First-principles data

crystal, system, functional, result
neutral Se atom interacting with a neutral Y atom in vacuum, "spin-polarized (unrestricted), lowest state found", scalar-relativistic r2SCAN, expectation value of S² (0.7 Å apart) 0.75; expectation value of S² (0.8 Å apart) 0.75; expectation value of S² (0.9 Å apart) 0.75; expectation value of S² (1 Å apart) 3.75; expectation value of S² (1.1 Å apart) 3.75; expectation value of S² (1.2 Å apart) 3.75
an isolated pair of neutral He and Na atoms, "lowest electronic state found, spin-unrestricted", scalar-relativistic r2SCAN, expectation value of S² (2 Å apart) 0.75; expectation value of S² (2.2 Å apart) 0.75; expectation value of S² (2.4 Å apart) 0.75; expectation value of S² (2.6 Å apart) 0.75; expectation value of S² (2.8 Å apart) 0.75; expectation value of S² (3 Å apart) 0.75
neutral Mg atom interacting with a neutral Sr atom in vacuum, "spin-polarized (unrestricted), lowest state found", scalar-relativistic r2SCAN, expectation value of S² (3 Å apart) 0.05; expectation value of S² (3.25 Å apart) 0.00; expectation value of S² (3.5 Å apart) 0.00; expectation value of S² (3.75 Å apart) 0.00
an isolated pair of neutral W and Tl atoms, "lowest electronic state found, spin-unrestricted", scalar-relativistic r2SCAN, expectation value of S² (0.45 Å apart) 0.75; expectation value of S² (0.5 Å apart) 0.75; expectation value of S² (0.6 Å apart) 0.76; expectation value of S² (0.7 Å apart) 0.78; expectation value of S² (0.8 Å apart) 0.79; expectation value of S² (0.9 Å apart) 0.83